Computed values

| Formula | System | Functional | Remark | Vacancy-assisted diffusion activation energy measured from the Ir self-diffusion value (difference of migration barriers, less the binding to the vacancy) [eV] |
|---|---|---|---|---|
| Li on Ir's site in amorphous Ir45Ta55 | mean over sites | r2SCAN | this method missed its lab check; a learned potential made the glass; only 1 site gave a value; sites were chosen for an easy hop of the host's atom | 0.17 |